Calculated properties

PbSi5C6 in P3m1, neutral C vacancy (site 1 of 6), 36-atom cell | PBE (remark: doubtful: the moment doesn't fit the electron count, so bands are partly filled on this k-mesh) | calculated widest gap near the Fermi level: 0.905 eV | calculated gap between filled and empty levels: 0.000 eV
SnTe in R-3m, sheet, 3 layers | HSEsol | ionization energy: 4.35 eV
GaAl$_2$B$_3$N$_6$ in Cm, No. 8, neutral Al vacancy defect (4-fold site), 36 atoms/cell | LDA (remark: doubtful: the moment doesn't fit the electron count, so bands are partly filled on this k-mesh) | calculated widest gap near the Fermi level: 1.897 eV | calculated gap between filled and empty levels: 0.000 eV
Y$_3$BiCl$_{12}$ in Im-3m, No. 229 | r2SCAN | mean electron mass: 0.52 m_e
InGaAsBi in R3m, No. 160 | PBE (remark: without LO-TO splitting) | top optical phonon: 226 cm-1
(010)-oriented Ag$_3$O$_4$ surface in P2$_1$/c, No. 14, thickness t = 4.6 Å | PBE | density of states within about 0.2 eV of the Fermi level: 0.832 states/eV per atom
W$_3$VS$_8$ in Pmm2, No. 25, neutral S vacancy defect (site 4 of 4), 24 atoms/cell | PBE+D3(BJ) (remark: doubtful) | density of states within about 0.4 eV of the Fermi level: 0.273 states/eV per atom
BiTaS$_2$Se$_2$ in Cm, No. 8, two-dimensional (2D) nanosheet, 2-layer slab | LDA (remark: doubtful) | work function: 5.79 eV